With r²SCAN+SOC, we obtain for orthorhombic Ti$_{3}$P$_{4}$ (titanium phosphide) (Pnma, no. 62) a mean density of states in a window of roughly ±0.4 eV centred on E$_{F}$ of 0.423 states/eV per atom. Calculations on triclinic Nb$_{3}$VSe$_{10}$ (niobium vanadium selenide) (P1, no. 1) with DFT-PBEsol yield a mean density of states in a window of roughly ±0.4 eV centred on E$_{F}$ of 0.529 states/eV per atom and an E$_{mix}$ (ref. Nb$_{2}$Se$_{5}$ and V$_{2}$Se$_{5}$, both C2/c) of 6.777 meV per atom. With DFT-r2SCAN, we obtain for Ti3V3Al2C4 (P-3m1) a mean density of states in a window of roughly ±0.4 eV centred on E$_{F}$ of 0.393 states/eV per atom. Calculations on orthorhombic Ta$_{2}$NbV$_{3}$Mn$_{6}$ intermetallic (Cmmm, no. 65) (+1% biaxial strain in the (010) plane) with r²SCAN+SOC yield a mean density of states in a window of roughly ±0.4 eV centred on E$_{F}$ of 0.363 states/eV per atom. With r²SCAN+rVV10+SOC, we obtain for orthorhombic Ti$_{6}$HfNb$_{2}$In$_{3}$ intermetallic (Cmmm, no. 65) (+1.2% biaxial strain in the (001) plane) a mean density of states in a window of roughly ±0.4 eV centred on E$_{F}$ of 1.096 states/eV per atom, an elastic strain energy of 2.327 meV per atom and a mean biaxial stress (tension positive) of 1.714 GPa. Calculations on orthorhombic MoW$_{3}$N$_{2}$ (molybdenum tungsten nitride) (Pmm2, no. 25) with DFT-HSE06 yield a mean density of states in a window of roughly ±0.4 eV centred on E$_{F}$ of 0.269 states/eV per atom, a largest normal-mode wavenumber at the simulation cell's Brillouin-zone center of 615.4 cm^-1 and an E$_{mix}$ (ref. Mo$_{2}$N and W$_{2}$N, both Pmmn) of 1.264 meV per atom. Calculations on orthorhombic ZrMoSe$_{4}$ (zirconium molybdenum selenide) (Pmmn, no. 59) with DFT-HSE06 yield a mean density of states in a window of roughly ±0.4 eV centred on E$_{F}$ of 0.357 states/eV per atom. Calculations on cubic Ni$_{4}$Sn$_{5}$Ge$_{3}$ (nickel tin germanide) (P$\bar{4}$3m, no. 215) (+2.4% uniaxial strain along [001]) with DFT-r2SCAN (remark: doubtful) yield a mean density of states in a window of roughly ±0.4 eV centred on E$_{F}$ of 0.350 states/eV per atom. With r²SCAN+rVV10, we obtain for tetragonal Zr$_{8}$Ni$_{3}$Ge (zirconium nickel germanide) (P422, no. 89) (on the lattice of Zr8Si3Ge) a mean density of states in a window of roughly ±0.4 eV centred on E$_{F}$ of 1.207 states/eV per atom. Calculations on rhombohedral ScNi intermetallic (R$\bar{3}$m, no. 166) with DFT-PBEsol yield a mean density of states in a window of roughly ±0.4 eV centred on E$_{F}$ of 0.695 states/eV per atom, an isotropic shear modulus μ (Hill approximation) of 50.29 GPa, an isotropic Young's modulus in the Voigt–Reuss–Hill (VRH) scheme of 132.3 GPa, an elastic tensor component C$_{11}$ of 187.9 GPa, an elastic tensor component C$_{12}$ of 86.07 GPa and an elastic tensor component C$_{13}$ of 84.98 GPa. With DFT-PBEsol, we obtain for ZrFePt2 (C2/m) a mean density of states in a window of roughly ±0.4 eV centred on E$_{F}$ of 0.597 states/eV per atom, a spin polarization around the Fermi energy of -82.11 %, a largest normal-mode wavenumber at the simulation cell's Brillouin-zone center of 228.9 cm^-1 and a max. atomic spin moment m$_{s}$ of 2.132 Bohr magnetons. Calculations on hexagonal CaRh$_{3}$SnGe (calcium rhodium tin germanide) (P$\bar{6}$m2, no. 187) with optB88-vdW (remark: doubtful) yield a mean density of states in a window of roughly ±0.4 eV centred on E$_{F}$ of 0.508 states/eV per atom. With DFT-HSE06, we obtain for tetragonal SrRu$_{2}$SiP (I4mm, no. 107) a mean density of states in a window of roughly ±0.4 eV centred on E$_{F}$ of 0.335 states/eV per atom. With AM05, we obtain for Sc2Co3Ir3B4 (Cmmm) a mean density of states in a window of roughly ±0.4 eV centred on E$_{F}$ of 0.515 states/eV per atom. Calculations on monoclinic Zr$_{3}$Te$_{3}$SSe$_{2}$ (Cm, no. 8) with r²SCAN+rVV10 yield a mean density of states in a window of roughly ±0.4 eV centred on E$_{F}$ of 0.201 states/eV per atom, a largest normal-mode wavenumber at the simulation cell's Brillouin-zone center of 286.8 cm^-1 and an E$_{mix}$ (ref. Zr$_{3}$S$_{4}$Se$_{2}$ and Zr$_{3}$Te$_{4}$Se$_{2}$, both Cm) of 10.87 meV per atom. With DFT-HSE06, we obtain for triclinic Ba$_{2}$Y$_{2}$Zn$_{3}$Ag$_{5}$ intermetallic (P1, no. 1) a mean density of states in a window of roughly ±0.4 eV centred on E$_{F}$ of 0.577 states/eV per atom and an E$_{mix}$ (ref. BaYZn$_{4}$ and BaYAg$_{4}$, both Immm) of -8.244 meV per atom.